Simulation summary

ZrSc2Se4 (Cmmm) by r2SCAN -> total EPC strength λ 0.646, electron mean free path at 300 K 2.869 nm
hcp Ti, +1% biaxial strain parallel to (10-10) by r2SCAN -> total EPC strength λ 0.559, electron mean free path at 300 K 2.843 nm [expt.: unstrained Ti (hcp, P63/mmc): electron–phonon coupling constant 0.38]
C15 NaPt2 (Fd-3m) by PBEsol -> total EPC strength λ 0.274, electron mean free path at 300 K 12.71 nm
ordered CuS0.5Te0.5 (P-4m2), +0.8% biaxial strain parallel to (100) by PBEsol -> total EPC strength λ 0.528, electron mean free path at 300 K 5.970 nm